Computed values

We ran rev-vdW-DF2 on MgPbSSe [Pm] and found that its shortest Mg–X distance (X in the first shell) is 2.535 Å.

We ran DFT (PBEsol) on thortveitite-type Mg2As2O7 and found that its shortest Mg–X distance (X in the first shell) is 2.048 Å and its largest Mg–ligand distance in the first coordination shell is 2.166 Å.

When ordered Mg0.5Hg0.5Te5 [C2/m] is calculated with DFT (PBEsol), the shortest Mg–X distance (X in the first shell) is 2.963 Å and the largest Mg–ligand distance in the first coordination shell is 3.009 Å.

When Pb4Mg4S7Se [Cm] is calculated with DFT (PBEsol), the shortest Mg–X distance (X in the first shell) is 2.439 Å and the largest Mg–ligand distance in the first coordination shell is 2.641 Å.